DFT results

[r2SCAN+rVV10] slab model of the orthorhombic Pca21 Hf0.5Zr0.5O2 (001) surface (free-standing, 6 cation layers), HF coverage of 1 per 26 Å² on each side, polar axis along [001], Hf and Zr on alternating planes, faces identified by the as-cut polarization (remark: not checked against measurements; the film left that phase as it relaxed, and what it became depends on the search): change from the bulk in the spacing between cation layers 1 and 2 (counted from the polarization's positive face) = 4.0 %, change from the bulk in the spacing between cation layers 2 and 3 (counted from the polarization's positive face) = 4.2 %, change from the bulk in the spacing between cation layers 3 and 4 (counted from the polarization's positive face) = 4.2 %, change from the bulk in the spacing between cation layers 4 and 5 (counted from the polarization's positive face) = 4.2 %, change from the bulk in the spacing between cation layers 5 and 6 (counted from the polarization's positive face) = 4.3 %
[r2SCAN+rVV10] slab model of the orthorhombic Pca21 ZrO2 (011) surface (free-standing, 6 cation layers), polar axis along c, 3 H2O adsorbed on each surface and 1 H⁺ transferred from the positive to the negative surface per 38 Å² cell (remark: not checked against measurements): change from the bulk in the spacing between cation layers 1 and 2 (counted from the polarization's positive face) = -8.6 %, change from the bulk in the spacing between cation layers 2 and 3 (counted from the polarization's positive face) = 2.1 %, change from the bulk in the spacing between cation layers 3 and 4 (counted from the polarization's positive face) = -1.6 %, change from the bulk in the spacing between cation layers 4 and 5 (counted from the polarization's positive face) = 1.8 %